{"formula": "uncovered (110) face of molybdenum", "case": "surface Mo atom (bonded to H and 10 Mo, and to Si of the adsorbate; level with the adsorbate-free surface's top heavy atom) beside the adsorbed product of the step SiHMe3 → SiMe3* + H*, coverage 0.89 per nm²", "xc": "PBEsol ΔSCF on r²SCAN+rVV10 geometries", "remark": "its lab check passed, but had no case like this; the product may have lower forms", "binding energy E_b of the molybdenum 3d5/2 level with respect to the Fermi energy after calibration to one experimental line [eV]": 227.69, "Mo 3d5/2 binding energy shift relative to the substrate peak [eV]": -0.21}